Simulation summary

monoclinic Hf2W2N5 [C2/m] (ε_biax = +1.5% in the (001) plane) was studied in PET-OMat-S (machine-learned potential), where its strain energy equals 7.014 meV per atom and its direction-averaged in-plane stress σ_ip (positive for tension) equals 6.459 GPa.
NiSe [P42/mmc] (+1.5% uniaxial strain along [001]) was studied in PET-OMat-S (machine-learned potential), where its strain energy equals 1.237 meV per atom and its stress along the uniaxial loading direction (positive for tension) equals 1.423 GPa.
trigonal Mo2S2TeSe [P3m1] (under uniaxial strain of +1% in the [11-20] direction) was studied in rev-vdW-DF2, where its strain energy equals 0.982 meV per atom and its stress along the uniaxial loading direction (positive for tension) equals 1.660 GPa.
monoclinic Ta5NbC2N4 [Cm] (under uniaxial strain of +3% in the [001] direction) was studied in PET-OMat-S (machine-learned potential), where its strain energy equals 12.45 meV per atom and its stress along the uniaxial loading direction (positive for tension) equals 11.41 GPa.